F-43m 3C-SiC with Zn impurities filling 3.12% of the C sites (N_Zn = 1.5×10²¹ cm⁻³), periodic doping, neutral charge state, lattice vectors held at pristine r2SCAN values, -43m symmetry at the dopant; DFT-r2SCAN (remark: not checked against measurements); mean nearest-neighbor distance of Zn 2.157 Å; displacement of Zn from the lattice site 0.00 Å; magnetic moment per dopant 2.05 μB; mean nearest-neighbor distance of the replaced atom in the undoped host 1.887 Å